DFT results

Within GGA-PBEsol, NaMnBi [#129] (remark: doubtful) is found to have a mean electron effective mass of 0.13 electron masses.
C2H6Zn [P21/c] (at 1 GPa) was studied in r2SCAN+D3(BJ), where its mean electron effective mass equals 0.99 electron masses.
AgLaSe2 [#166] was studied in MGGAC, where its mean electron effective mass equals 0.98 electron masses.
Within r²SCAN, Al2In4SbPAs4 [Cm] is found to have a mean electron effective mass of 0.06 electron masses.
elemental sulfur [#15] (under +3% shear between [010] and [001]) was studied in r²SCAN, where its mean electron effective mass equals 0.55 electron masses.
Within r²SCAN, Mg2PbSnSe4 [#10] (remark: doubtful) is found to have a mean electron effective mass of 0.36 electron masses.
Within rVV10, C20H19NO4 [#2] ((010) in-plane biaxial strain of -1.2%) (remark: doubtful) is found to have a mean electron effective mass of 6.19 electron masses.
AlBiO3 [#12] ((001) plane strained biaxially by +2%, remaining dimensions unchanged) was studied in r²SCAN, where its mean electron effective mass equals 0.73 electron masses.
Within GGA-PBEsol, OsIn3 [#136] is found to have a mean electron effective mass of 0.54 electron masses.
Ca3CdNb2O9 [#164] was studied in r²SCAN, where its mean electron effective mass equals 0.78 electron masses.
Within GLLB-SC, Ge3Cl2Br4 [P-3m1] (+3.6% biaxial strain in the (0001) plane, other dimensions held) (remark: doubtful: the result may have an error that comes from the set-up or the analysis) is found to have a mean electron effective mass of 0.58 electron masses.
Within DFT-LDA, SiSSe [#14] ([001] axis strained uniaxially by +1%) is found to have a mean electron effective mass of 0.61 electron masses.
Within GGA-PBEsol, RbK2Cu3P2 [#166] ([11-20] axis strained uniaxially by +0.75%) (remark: doubtful) is found to have a mean electron effective mass of 0.39 electron masses.
Sr3TiSiO7 [#107] was studied in HSE, where its mean electron effective mass equals 0.58 electron masses.
BeTiIrAl [#216] was studied in mBJ+SOC (remark: doubtful), where its mean electron effective mass equals 1.38 electron masses.
AgCdPS4 [#82] was studied in r²SCAN, where its mean electron effective mass equals 0.29 electron masses.